1. amorphous InGaZnO4, O atom (bonded to 1 In, 1 Ga and 2 Zn at 1.83 to 2.23 Å), defect-free, quenched sample 8: r2SCAN meta-GGA (remark: such values missed their lab check; a learned potential made the glass) ¹⁷O NMR quadrupolar coupling parameter C_Q 3.13 MHz, quadrupole asymmetry parameter η 0.65
2. the reaction IrCl(CO)2* → IrCl(CO)* + CO* on Al/Ir-terminated IrAl(110): r2SCAN+rVV10//rev-vdW-DF2 (remark: this method puts whole depositions too far uphill) energy of reaction with all species adsorbed separately -0.74 eV
3. amorphous SiO2 with 4.1 OH per nm², reaction [C4H12NSi]* + Ru(chd)(CO)3 → [C4H12NSi]Ru(chd)(CO)2* + CO (Ru(chd)(CO)3 = tricarbonyl(1,3-cyclohexadiene)ruthenium) at a full inhibitor layer of bis(dimethylamino)dimethylsilane (bound by SiMe2(NMe2)2 + H* → SiC4H12N* + C2H7N; 2.1 per nm²), less one molecule per cell,, 1.45 nm² cell, gas at 10 Pa: transition-state theory on r2SCAN+rVV10 (remark: not checked against measurements; an unconfirmed saddle; one patch of a glass that a learned potential made; the reference layer relaxed to a lower form; the slab has a lower form; with estimated vibrations) base-10 logarithm of the per-site net rate in s⁻¹ at 150 °C, assuming no competing reactions -16.2, base-10 logarithm of the per-site net rate in s⁻¹ at 250 °C, assuming no competing reactions -13.0, base-10 logarithm of the per-site net rate in s⁻¹ at 350 °C, assuming no competing reactions -10.9
4. non-crystalline HfO2 with 6.7 surface OH groups per square nanometer, reaction O-H* + HfCp2Me2 → O-Hf(C5H5)2Me* + CH4 (HfCp2Me2 = bis(cyclopentadienyl)dimethylhafnium) at a full inhibitor layer of acetylacetone (enol) (bound by Hacac + OH* → C5H7O2* + H2O; 3.3 per nm²), surface cell area 1.19 nm²: HSE06-D3(BJ)//r2SCAN+rVV10 (remark: not checked against measurements; a surface atom is drawn up, over an unknown barrier; one patch of a glass that a learned potential made) ΔE_rxn (separated reactants → separated products) -0.21 eV
5. LiNbO3-type LiTaO3, fluorine dopant on an oxygen site, under the most favourable growth conditions for the dopant, Δμ_F = -4.59 eV and Δμ_O = -4.2 eV relative to the elemental phases: r2SCAN with HSE06 band edges + a polaron self-interaction correction (remark: not checked against measurements) formation energy in the 0 charge state with the Fermi level at the valence band maximum 1.10 eV
6. 4H-SiC in P63mc, niobium dopant on a silicon site, quasi-cubic Si site, spin moment 0 μB in charge state +1 and 1 μB in charge state 0: HSE06 hybrid DFT (remark: from an extrapolated curve; such barriers missed their lab check, and real ones can be far lower) classical thermal barrier for electron capture from the 1D configuration-coordinate model, starting charge state +1 0.48 eV
7. free-standing (101) slab of polar orthorhombic (Pca21) ZrO2 with 8 cation layers, polar axis: c, biaxial strain: +1.5%, adsorbates per 38 Å² cell: 1 OH⁻ (positive face) + 1 H⁺ (negative face): HSE06 on r2SCAN+rVV10 geometries (remark: not checked against measurements; sensitive to the arrangement of H; the k-mesh can miss a band edge) ionization potential E_vac − E_VBM at the positively polarized surface 7.71 eV, ionization potential of the negatively polarized surface 6.04 eV, electron affinity of the positive polar surface 3.28 eV, electron affinity (EA) on the face with negative polarisation charge 1.61 eV, theoretical band-gap energy (counting any surface states) 4.43 eV
8. SiCl4/α-Al2O3(0001) (clean surface), non-dissociative adsorption, θ = 0.73 nm⁻²: r2SCAN+rVV10 (remark: at best metastable, as a reacted form is lower in r2SCAN+rVV10) surface deformation energy 0.11 eV, E(adsorbate in adsorbed geometry) − E(relaxed free adsorbate) 0.06 eV, interaction energy of the deformed adsorbate and surface -0.88 eV, nonlocal dispersion component of E_ads -0.34 eV, change in zero-point energy upon adsorption 0.02 eV, maximum adsorbate vibrational wavenumber (harmonic approximation) 641 1/cm